[rev-vdW-DF2] hydrogen loss from adsorbed SiHCl2 (SiHCl2* → SiCl2* + H*) on the Si/Ti-terminated C54-TiSi2(131) slab with bulk axes a < b < c (remark: this method missed its lab check; the barrier may be too low, as DFT didn't follow the whole path): reaction barrier measured from the adsorbed reactant = 0.69 eV
[a collision-limit estimate on CCSD(T)//PBE0-D3(BJ) with Lindemann falloff] gas-phase reaction WO2 → WO + O (remark: not checked against measurements; spin-orbit coupling is treated only roughly; a ground state's spin is unsure): log10 of the upper limit to the rate constant in s⁻¹ at 300 °C in 100 Pa of N2 = -49.9
[r2SCAN+rVV10] shorted MIM capacitor with a wurtzite AlN(0001) layer and SrNbO3(001) electrodes (NbO2 termination), 8 cation planes thick, cubic perovskite SrNbO3 strained to fit the film, abrupt single-domain model, planes counted from the interface that the polarization points away from (remark: not checked against measurements; the electrode is strained by up to 5.7%; an electrode reconstructed): layer-projected DOS at the Fermi energy, cation layer 1 = 0.0038 per eV per cation, layer-projected DOS at the Fermi energy, cation layer 2 = 0.00018 per eV per cation, layer-projected DOS at the Fermi energy, cation layer 3 = 1.6e-05 per eV per cation, layer-projected DOS at the Fermi energy, cation layer 4 = 3.5e-06 per eV per cation, layer-projected DOS at the Fermi energy, cation layer 5 = 2.1e-05 per eV per cation, layer-projected DOS at the Fermi energy, cation layer 6 = 0.00017 per eV per cation
[RPBE] Ru, diffusion of interstitial H, path: the lowest for long-range travel along one line: activation barrier for hopping = 0.51 eV
[r2SCAN+rVV10] capacitor at V = 0 (film: wurtzite AlN (0001), both electrodes: TiN (111) with Ti termination), monodomain ferroelectric 16 cation layers thick, rocksalt-structured TiN strained to be commensurate with it, sharp interfaces (remark: not checked against measurements): lower principal value of the electrode's lattice-mismatch strain when fitted to the film (positive if stretched) = 3.9 %, max. principal electrode strain for lattice matching to the film (tensile > 0) = 3.9 %
[optB88-vdW//rev-vdW-DF2] reaction (Cp)* → cyclo[CCHCHCHCH]* + H* on Si-terminated IrSi(011) (axes b < a < c) (remark: the same calculation in rev-vdW-DF2 missed its lab check): reaction barrier measured from the adsorbed reactant = 1.01 eV
[r2SCAN-D4//ωB97X-D3(BJ)] the gas-phase dissociative electron attachment e⁻ + CF3CH=CHF → CF3 + CHF=CH⁻, parent molecule: (E)-1,3,3,3-tetrafluoropropene (remark: not checked against measurements): 0 K thermochemical limit for the reaction = 3.04 eV
[transition-state theory on ωB97M-V//r2SCAN+rVV10] amorphous HfO2 surface bearing 6.7 OH groups per nm², reaction Ru(chd)(CO)3 → Ru(chd)(CO)2* + CO (Ru(chd)(CO)3 = tricarbonyl(1,3-cyclohexadiene)ruthenium), surface cell area 1.19 nm², p = 10 Pa (remark: r2SCAN+rVV10 missed its lab check on sticking probabilities; one patch of a glass that a learned potential made): log10 of the net rate per site in s⁻¹ at 150 °C, ignoring competing reactions = -6.7, log10 of the net rate per site in s⁻¹ at 250 °C, ignoring competing reactions = -5.7, log10 of the net rate per site in s⁻¹ at 350 °C, ignoring competing reactions = -4.9, log10 of the net rate per site in s⁻¹ at 450 °C, ignoring competing reactions = -4.4
[ωB97M-V/C-PCM//B3LYP-D4] wet-etch step in which aqueous F⁻ breaks the Ge-Si bond of the SiGe cluster model Ge(SiH3)(OH)2-SiH3, associative pathway, 2 additional explicit waters, etchant concentration 1 mol/L (remark: this method missed its lab check): product-complex free energy at 25 °C, referenced to the free reactants = -18.4 kJ mol⁻¹
[r2SCAN meta-GGA] a-In–Ga–Zn–O with cation ratio In:Ga:Zn = 5:1:6, O atom (bonded to 3 In and 1 Zn at 2.08 to 2.27 Å), quenched sample no. 3, free of defects (remark: such values missed their lab check; a learned potential made the glass): C_Q (e²qQ/h) of ¹⁷O = 1.99 MHz, EFG asymmetry parameter η = 0.21
[r2SCAN meta-GGA] cubic diamond (C), substitutional Cu impurity (CuC), net magnetization 2 μB (q = -1), 1 μB (q = -2) (remark: the carrier changes its orbital on the way; such barriers missed their lab check, and real ones can be far lower): Marcus activation energy for electron capture by the defect in charge state -1 = 0.81 eV
[DFT (PBEsol)] wurtzite Al0.83Sc0.17N alloyed with Y at 8.33% of the cation sites, cell and ions relaxed to zero stress, single Al36Sc8Y4N48 SQS cell: √(C_33^D/ρ) = 8.74 km/s
[r2SCAN on HSE06 geometries] β-Si3N4, Ge–O complex (GeSi–ON), charge 0, spin 1/2, on the N site with 3 Si at a mean 1.73 Å, about Cs symmetry, nucleus: Si with 4 N at 1.71 to 1.76 Å, 2.78 Å from the atom with the most spin, mean of 2 alike (remark: this charge is never the stable one; the isotropic part lacks core polarization): ²⁹Si isotropic hyperfine coupling constant = -0.87 MHz, anisotropic part b of the silicon-29 hyperfine interaction (where A∥ = a + 2b) = -1.15 MHz
[DD-r2SCAN] alpha-Al2O3 (R-3c), Br on O's site, net spin 0 μB at charge +1 and 1 μB at charge 0 (remark: one charge is never the lowest (negative U)): (+/0) CTL above the VBM = 9.10 eV, (+/0) CTL below the CBM = 1.05 eV
[DFT-LDA] 4L-MoSe2 in the AbA-BcB-AbA-BcB configuration, sites labeled bottom to top, uppercase for anions, external vertical electric field D/ε0, upward taken as positive, frozen geometry (remark: not checked against measurements): theoretical electronic band gap with a field of -2 V/nm applied = 0.731 eV, theoretical electronic band gap with a field of -1 V/nm applied = 0.818 eV, theoretical electronic band gap with a field of -0.4 V/nm applied = 0.850 eV, theoretical electronic band gap with a field of 0 V/nm applied = 0.859 eV, theoretical electronic band gap with a field of 0.4 V/nm applied = 0.857 eV, theoretical electronic band gap with a field of 1 V/nm applied = 0.829 eV
[RPBE//rev-vdW-DF2] layer of NO adsorbed on the silicon-terminated (10-11) face of hexagonal-phase MoSi2, cell cross-section 1.07 nm^2 (remark: not checked against measurements; the surface itself rearranges): average adsorption energy per adsorbate at a coverage of 8.4 nm⁻² (negative if bound) = -1.09 eV